First-principles data

crystal, system, theory, paramagnet's lasting local moment along one axis by DMFT on the frontier bands [μB]
perovskite CrCaO3, "bands: r2scan, kelvin: 600", "r2SCAN+DMFT on the frontier bands at 600 K, paramagnetic", 1.9